- GaBAs$_2$ (P3m1), (0001) biaxial strain, ε = +1.2%: PET-OMAD-S+D3(BJ) (machine-learned potential) mean lattice thermal conductivity at 300 K 34.27 W/(m K), lattice thermal conductivity across the c axis at 300 K 37.14 W/(m K), lattice thermal conductivity along the c axis at 300 K 28.51 W/(m K), mean lattice thermal conductivity at 300 K with a single isotope of each element 34.89 W/(m K)